compound; case; functional; remark; reaction energy of the ligand's uptake [eV]
GaN(0001), with three F for every four top Ga atoms; reaction GaCl2* + F* + HCl(g) → GaCl3* + HF(g) at a top Ga atom (originally bonded to 3 N and 3 F), 1.40 nm² cell; RPBE//r2SCAN+rVV10; "not checked against measurements; a state may be metastable; the polar slab has an unscreened field"; -0.18
fluorinated wurtzite ZnO(101̄0) with 11.9 F/nm²; reaction Zn* + F* + Hacac(g) → Zn(acac)* + HF(g) at a top Zn atom (originally bonded to 4 F and 1 O), 1.34 nm² surface cell; RPBE//r2SCAN+rVV10; "not checked against measurements; the surface is metastable, as it has a lower form"; 0.80
LaCl₃ (101̄0); reaction La* + CO(g) → La(CO)* at a top La atom (originally bonded to 8 Cl), 1.96 nm² surface cell; HSE06-D3(BJ)//r2SCAN+rVV10; not checked against measurements; -0.49
amorphous AlF₃ (a-AlF₃); reaction AlBr2* + F* + HBr(g) → AlBr3* + HF(g) at a top Al atom (originally bonded to 5 F), 1.39 nm² surface cell; r2SCAN+rVV10; "not checked against measurements; a state may be metastable; one site of one small amorphous model"; 1.18
bare MgO(100); reaction MgCl2(NH3)* + NH3(g) → MgCl2(NH3)2* at a top Mg atom (originally bonded to 5 O), 1.41 nm² cell; rev-vdW-DF2//r2SCAN+rVV10; "not checked against measurements; a state may be metastable"; -0.54
β-ZrF4(100); reaction Zr(OCH3)2* + F* + CH3OH(g) → Zr(OCH3)3* + HF(g) at a top Zr atom (originally bonded to 6 F), 1.54 nm² cell; HSE06-D3(BJ)//r2SCAN+rVV10; "not checked against measurements; a state may be metastable"; 0.48
(1̄11) crystal plane of beta-phase ZrF₄, as a surface; reaction ZrBr2* + F* + HBr(g) → ZrBr3* + HF(g) at a top Zr atom (originally bonded to 6 F), 1.80 nm² surface cell; rev-vdW-DF2//r2SCAN+rVV10; "not checked against measurements; a state may be metastable"; 0.49
MgF2(110); reaction MgCl* + F* + SiCl4(g) → MgCl2* + SiFCl3(g) at a top Mg atom (originally bonded to 5 F), 1.58 nm² cell; ωB97M-V//r2SCAN+rVV10; "not checked against measurements; a state may be metastable"; -0.30
bare (010) face of beta-phase Ga₂O₃; reaction GaCl3(CO)* + CO(g) → GaCl3(CO)2* at a top Ga atom (originally bonded to 3 O), 1.37 nm² surface cell; rev-vdW-DF2//r2SCAN+rVV10; "not checked against measurements; a state may be metastable; the surface is metastable, as it has a lower form"; -0.41
anatase TiO₂(101) after fluorination to 10.3 F nm⁻²; reaction Ti(acac)3* + F* + Hacac(g) → Ti(acac)4* + HF(g) at a top Ti atom (originally bonded to 4 O and 2 F), 1.16 nm² surface cell; HSE06-D3(BJ)//r2SCAN+rVV10; "not checked against measurements; a state may be metastable; crowded by its periodic images"; 0.66
MgCl2(10-14); reaction Mg* + Cl* + Hacac(g) → Mg(acac)* + HCl(g) at a top Mg atom (originally bonded to 5 Cl), 1.56 nm² cell; r2SCAN+rVV10; not checked against measurements; -0.13
ZnF₂(110) slab with one more ZnF₂ unit; reaction Zn* + F* + SiCl4(g) → ZnCl* + SiFCl3(g) at the added Zn atom (originally bonded to 5 F), 1.65 nm² surface cell; HSE06-D3(BJ)//r2SCAN+rVV10; not checked against measurements; -0.96